Computed values

4H-silicon carbide [P63mc, No. 186], Ni_C defect, 4H, C(k) site, neutral charge state, defect concentration 1×10²⁰ cm⁻³, directionally averaged by HSE06 (partly with r2SCAN force constants) + T-matrix and Boltzmann transport (remark: the same calculation in r2SCAN missed its lab check; from a small supercell, whose images affect the defect strongly) => lattice thermal conductivity κ_L at 300 K in the mass-only approximation for defect scattering 243 W/m-K, phonon thermal conductivity at 300 K with defect-induced force-constant changes but no mass difference 127 W/m-K
indium gallium zinc oxide [R3m, No. 160], Na_Ga defect, orientationally averaged, ordered configuration, 1×10²⁰ cm⁻³ defects in the -2 charge state, without scattering by free carriers by HSE06 (partly with r2SCAN force constants) + T-matrix and Boltzmann transport (remark: the same calculation in r2SCAN missed its lab check on dopants that give free carriers; the defect's scattering is probably a little low; the real, disordered material conducts heat much less well) => κ_L (300 K, boundary MFP 20 nm) 5.25 W/m-K, κ_L (300 K, boundary MFP 100 nm) 9.13 W/m-K, κ_L (300 K, boundary MFP 1000 nm) 15.3 W/m-K
beta-silicon nitride, O_i defect, uncharged defects at 1E20/cm3, mean over crystal directions by r2SCAN + T-matrix and Boltzmann transport (remark: this method missed its lab check; this method makes the pure crystal's conductivity far too high) => κ_L (300 K, boundary MFP 20 nm) 20.4 W/m-K, κ_L (300 K, boundary MFP 100 nm) 44.7 W/m-K, κ_L (300 K, boundary MFP 1000 nm) 88.2 W/m-K
wurtzite gallium nitride, Mn_Ga defect, orientation-averaged, defect charge -1, spin moment 5 μ_B, concentration 1·10²⁰ cm⁻³, neglecting scattering by free electrons and holes by r2SCAN + T-matrix and Boltzmann transport (remark: this method missed its lab check on dopants that give free carriers; the defect's scattering is probably a little low; leaves out scattering by the defect's spin or reorientation) => phonon thermal conductivity at 300 K with defect-induced force-constant changes but no mass difference 157 W/m-K
c-boron nitride, Ta_B defect, neutral charge state, spin magnetic moment 2 μ_B by r2SCAN + T-matrix and Boltzmann transport (remark: this method missed its lab check; leaves out scattering by the defect's spin or reorientation) => lattice thermal conductivity at 300 K for a defect concentration of 1 × 10¹⁷ cm⁻³ 802 W/m-K, κ_L at 300 K with 1 × 10¹⁸ defects/cm³ 758 W/m-K, 300 K lattice thermal conductivity at a defect density of 1E19 cm-3 605 W/m-K, lattice thermal conductivity (LTC) with 1 × 10^20 defects/cm^3 at T = 300 K 264 W/m-K, κ_L at 300 K with 1 × 10²¹ defects/cm³ 52.2 W/m-K
C [Fd-3m], Br on C's site, charge +1, no free-carrier scattering by HSE06 (partly with r2SCAN force constants) + T-matrix and Boltzmann transport (remark: the same calculation in r2SCAN missed its lab check on dopants that give free carriers; rough, as it's largely extrapolated to long waves; from a small supercell, whose images affect the defect strongly; the force constants are rough) => κ_L at 300 K with 1 × 10²¹ defects/cm³ 126 W/m-K
β-Ga2O3 [C2/m], Mg on Ga's site, octahedral Ga site, charge -1, no free-carrier scattering, averaged over directions by PBEsol (partly with r2SCAN force constants) + T-matrix and Boltzmann transport (remark: the same calculation in r2SCAN missed its lab check on dopants that give free carriers; the defect's scattering is probably a little low) => lattice thermal conductivity at 300 K for a defect concentration of 1 × 10¹⁷ cm⁻³ 17.0 W/m-K, κ_L at 300 K with 1 × 10¹⁸ defects/cm³ 17.0 W/m-K, 300 K lattice thermal conductivity at a defect density of 1E19 cm-3 16.9 W/m-K, lattice thermal conductivity (LTC) with 1 × 10^20 defects/cm^3 at T = 300 K 16.2 W/m-K, κ_L at 300 K with 1 × 10²¹ defects/cm³ 12.8 W/m-K
B1 magnesium oxide, Ga_Mg defect, charge state +1, free-carrier scattering neglected, defect concentration 1 × 10²⁰ cm⁻³ by HSE06 (partly with r2SCAN force constants) + T-matrix and Boltzmann transport (remark: the same calculation in r2SCAN missed its lab check on dopants that give free carriers; the defect's scattering is probably a little low) => κ_L (300 K, boundary MFP 20 nm) 17.6 W/m-K, κ_L (300 K, boundary MFP 100 nm) 27.4 W/m-K, κ_L (300 K, boundary MFP 1000 nm) 36.5 W/m-K
α-alumina, P_Al defect, charge state +2, free-carrier scattering neglected, defect concentration 1 × 10²⁰ cm⁻³ by HSE06 (partly with r2SCAN force constants) + T-matrix and Boltzmann transport (remark: the same calculation in r2SCAN missed its lab check on dopants that give free carriers; the defect's scattering is probably a little low) => phonon thermal conductivity normal to the c-axis at 300 K 32.7 W/m-K, κ_L ∥ c at 300 K 34.4 W/m-K
w-aluminum nitride, Sb_Al defect, q = -2, w/o free-carrier scattering, directional avg. by r2SCAN + T-matrix and Boltzmann transport (remark: this method missed its lab check on dopants that give free carriers; the defect's scattering is probably a little low; rough, as it's largely extrapolated to long waves) => κ_L at 300 K with 1 × 10²¹ defects/cm³ 22.8 W/m-K
zinc-blende AlAs [F-43m], Li on Al's site, charge -2, no free-carrier scattering, 1e20 defects/cm³ by PBEsol (partly with r2SCAN force constants) + T-matrix and Boltzmann transport (remark: the same calculation in r2SCAN missed its lab check on dopants that give free carriers; the change in the bonds probably reaches beyond the atoms calculated) => lattice thermal conductivity κ_L at 300 K in the mass-only approximation for defect scattering 64.3 W/m-K
c-indium oxide, indium vacancies, -3 charge state on the S6 indium site, excluding phonon scattering by free carriers by r2SCAN + T-matrix and Boltzmann transport (remark: this method missed its lab check on dopants that give free carriers; the defect's scattering is probably a little low; rough, as it's largely extrapolated to long waves; a lower structure may have been missed; this charge state may not be the stable one) => κ_L at 300 K with 1 × 10²¹ defects/cm³ 4.25 W/m-K
baddeleyite-type hafnium oxide, Ti_Hf defect, neutral, 1e20 defects/cm³, axes a < b < c by r2SCAN + T-matrix and Boltzmann transport (remark: this method missed its lab check; the host's anharmonic force constants fit less well than usual) => lattice contribution to the thermal conductivity parallel to a at 300 K 12.3 W/m-K, b-axis lattice thermal conductivity κ_lat at 300 K 13.6 W/m-K, lattice thermal conductivity perpendicular to the ab plane at 300 K 10.5 W/m-K
zinc-blende gallium antimonide, In_Ga defect, electrically neutral by HSE06 (partly with r2SCAN force constants) + T-matrix and Boltzmann transport (remark: the same calculation in r2SCAN missed its lab check) => lattice thermal conductivity at 300 K for a defect concentration of 1 × 10¹⁷ cm⁻³ 40.8 W/m-K, κ_L at 300 K with 1 × 10¹⁸ defects/cm³ 40.6 W/m-K, 300 K lattice thermal conductivity at a defect density of 1E19 cm-3 38.6 W/m-K, lattice thermal conductivity (LTC) with 1 × 10^20 defects/cm^3 at T = 300 K 29.7 W/m-K, κ_L at 300 K with 1 × 10²¹ defects/cm³ 15.9 W/m-K
c-boron phosphide, boron vacancies, charge state -3, free-carrier scattering neglected by r2SCAN + T-matrix and Boltzmann transport (remark: this method missed its lab check on dopants that give free carriers; a lower structure may have been missed; this charge state may not be the stable one) => lattice thermal conductivity at 300 K for a defect concentration of 1 × 10¹⁷ cm⁻³ 470 W/m-K, κ_L at 300 K with 1 × 10¹⁸ defects/cm³ 451 W/m-K, 300 K lattice thermal conductivity at a defect density of 1E19 cm-3 347 W/m-K, lattice thermal conductivity (LTC) with 1 × 10^20 defects/cm^3 at T = 300 K 165 W/m-K, κ_L at 300 K with 1 × 10²¹ defects/cm³ 56.5 W/m-K
cubic gallium arsenide, Cd_Ga defect, charge state -1, free-carrier scattering neglected, defect concentration 1 × 10²⁰ cm⁻³ by PBEsol (partly with r2SCAN force constants) + T-matrix and Boltzmann transport (remark: the same calculation in r2SCAN missed its lab check on dopants that give free carriers; the defect's scattering is probably a little low) => κ_L (300 K, boundary MFP 20 nm) 5.03 W/m-K, κ_L (300 K, boundary MFP 100 nm) 9.63 W/m-K, κ_L (300 K, boundary MFP 1000 nm) 16.4 W/m-K